Simulation summary

Q: What does r²SCAN+D3(BJ) give for monoclinic lithium sulfate (-0.75% uniaxial strain along [010])?
A: The E_strained − E_unstrained is 0.110 meV per atom and the uniaxial normal stress (compression negative) is -0.390 GPa.